ordered In0.5Ga0.5P (space group R-3m), V_{P}× defect, 28 atoms/cell; r²SCAN+D3(BJ); density of states N(E) averaged over approximately E_F ± 0.4 eV: 0.279 states/eV per atom
ordered HfSe1.5Te0.5 (space group P3m1), Cl_{Se} defect (site 1 of 3), 1 out of 12; r²SCAN; density of states N(E) averaged over approximately E_F ± 0.4 eV: 0.389 states/eV per atom
ordered NiZnSb0.5As0.5 (space group P4mm), V_{Sb}× defect, 24 atoms/cell; r²SCAN; density of states N(E) averaged over approximately E_F ± 0.4 eV: 0.445 states/eV per atom
ordered Zr0.75Ti0.25N (space group R-3m), Sc_{Zr} defect (site 2 of 2), 1 out of 12; PBE; density of states N(E) averaged over approximately E_F ± 0.4 eV: 0.350 states/eV per atom
NiAl2 (space group I4/mmm), Ge_{Al} defect, 1 out of 18; TPSS; density of states N(E) averaged over approximately E_F ± 0.4 eV: 0.289 states/eV per atom
β-LuAlB4; LDA (remark: doubtful); density of states N(E) averaged over approximately E_F ± 0.4 eV: 0.121 states/eV per atom
HfNbSeSTe2, As_{Se} defect in a sheet, 1 out of 6; PBEsol; density of states N(E) averaged over approximately E_F ± 0.4 eV: 0.462 states/eV per atom
Ag (space group Fm-3m), Au substituting for Ag, 6.25% Au; PBE; density of states N(E) averaged over approximately E_F ± 0.4 eV: 0.268 states/eV per atom
HfSc5FeSb2 (space group Amm2); PBE; density of states N(E) averaged over approximately E_F ± 0.4 eV: 0.996 states/eV per atom; ΔE_mix vs. P-62m Sc6FeSb2 and P-62m Hf6FeSb2: 31.82 meV/atom
SnReS4 (space group P-6m2), As_{S} defect (next to 3 Re), 1 out of 16; r²SCAN; density of states N(E) averaged over approximately E_F ± 0.4 eV: 0.284 states/eV per atom
Pt3PdGe2Si2 (space group Pm), Ge_{Pd}× defect, 32 atoms/cell; PBE; density of states N(E) averaged over approximately E_F ± 0.4 eV: 0.305 states/eV per atom
ordered NbS0.5Se1.5 (space group P3m1), B_{i}× defect, 24 atoms/cell; r²SCAN+rVV10 (remark: doubtful); density of states N(E) averaged over approximately E_F ± 0.4 eV: 0.435 states/eV per atom
ordered Hf0.75Zr0.25C (space group Pmmm), Hf_{Zr}× defect, 32 atoms/cell; r²SCAN (remark: doubtful); density of states N(E) averaged over approximately E_F ± 0.4 eV: 0.125 states/eV per atom
ordered Hf0.6Zr0.4C (space group R-3m), P_{C} defect (next to 6 Zr), x_P = 6.67%; PBE; density of states N(E) averaged over approximately E_F ± 0.4 eV: 0.161 states/eV per atom
NbSiC2 (space group P3m1); PBE; density of states N(E) averaged over approximately E_F ± 0.4 eV: 0.225 states/eV per atom
HfMoAs2 (space group Imm2), neutral O interstitial, 36-atom cell; r²SCAN; density of states N(E) averaged over approximately E_F ± 0.4 eV: 0.245 states/eV per atom
rocksalt germanium carbide (space group Fm-3m); LAK; density of states N(E) averaged over approximately E_F ± 0.4 eV: 0.314 states/eV per atom
PdNiTe2Se2 (space group P2/m), Pb_{Pd} defect, 1 out of 4; PBEsol (remark: doubtful); density of states N(E) averaged over approximately E_F ± 0.4 eV: 0.553 states/eV per atom
TiVSiGe (space group Pmm2); PBE; density of states N(E) averaged over approximately E_F ± 0.4 eV: 0.706 states/eV per atom; Hill shear modulus: 50.28 GPa; Hill Young's modulus E_H: 134.9 GPa; polycrystalline Poisson's ratio ν (Hill average): 0.342
Hf3Ru3BiAs2 (space group P3), V_{Hf}× defect, 27 atoms/cell; PBE; density of states N(E) averaged over approximately E_F ± 0.4 eV: 0.427 states/eV per atom
V2MnFe (space group P4/mmm), v_{Mn}× defect, 32 atoms/cell; PBEsol; density of states N(E) averaged over approximately E_F ± 0.4 eV: 0.905 states/eV per atom; DOS spin polarization near E_F: 18.84 %; total spin moment per cell: 2.581 μB; largest local magnetic moment (spin contribution): 0.698 μB
Nb3Ir (space group Pm-3n); PW91; density of states N(E) averaged over approximately E_F ± 0.4 eV: 0.766 states/eV per atom
Hf4NbN5 (space group R-3m), Ta substituting for Hf (site 1 of 2), 25% Ta; LDA; density of states N(E) averaged over approximately E_F ± 0.4 eV: 0.317 states/eV per atom
NiSi2 (space group Fm-3m), neutral Ni-on-Si antisite, 24-atom cell; PBEsol; density of states N(E) averaged over approximately E_F ± 0.4 eV: 0.305 states/eV per atom